First-principles data

1. WCoI₅ [No. 12]: r²SCAN+U+rVV10 magnetic moment 0.00 μB per atom
2. iron monophosphide (FeP) [No. 131]: DFT (PBE) magnetic moment 0.00 μB per atom
3. HgAu₂P₂ [No. 63]: r2SCAN meta-GGA magnetic moment 0.00 μB per atom
4. MnCoS₂ [No. 156]: r2SCAN meta-GGA magnetic moment 0.00 μB per atom
5. Li3BeZn2As3 [P3m1]: r2SCAN meta-GGA magnetic moment 0.00 μB per atom
6. TcCs₂F₇ [No. 129]: r2SCAN meta-GGA magnetic moment 0.00 μB per atom
7. NbNi2B2C [I4/mmm]: DFT (PBE) magnetic moment 0.00 μB per atom
8. Ca3PCl3 [Pm-3m]: r²SCAN+rVV10 magnetic moment 0.00 μB per atom
9. CuGdAs₂ [No. 129]: r2SCAN meta-GGA magnetic moment 0.00 μB per atom
10. Li3Al3Se4S2 [Pna21]: r²SCANh magnetic moment 0.00 μB per atom
11. double perovskite MgSr₂TeO₆ [No. 87]: DFT (PBE) magnetic moment 0.00 μB per atom
12. ZnNa₂Ge [No. 63]: r2SCAN meta-GGA magnetic moment 0.00 μB per atom
13. Nb₂I₇ [No. 5]: r²SCAN+rVV10 magnetic moment 0.00 μB per atom
14. YbMg2Sb2 [P-3m1]: r²SCAN+rVV10 magnetic moment 0.00 μB per atom
15. HgLaAsO [No. 129]: DFT (PBE) magnetic moment 0.00 μB per atom
16. AlMgSc₂ [No. 63]: r2SCAN meta-GGA magnetic moment 0.00 μB per atom
17. Rb2MgNiCl6 [P4/mmm]: r²SCAN+rVV10 magnetic moment 0.00 μB per atom
18. Ga₂Pd₂La [No. 129]: r2SCAN meta-GGA magnetic moment 0.00 μB per atom
19. LuO₂H₂Cl [No. 11]: r²SCAN+D4 magnetic moment 0.00 μB per atom
20. MoVO₄F₂ [No. 2]: r²SCAN+rVV10 magnetic moment 0.00 μB per atom
21. o-RuMoP: r2SCAN meta-GGA magnetic moment 0.00 μB per atom
22. Mn2Ir4P [I4/mmm]: r2SCAN meta-GGA magnetic moment 0.00 μB per atom
23. Al(OH)F₂·H₂O [No. 12]: r²SCAN+rVV10 magnetic moment 0.00 μB per atom
24. TiKBr₃ [No. 194]: r²SCAN+rVV10 magnetic moment 0.00 μB per atom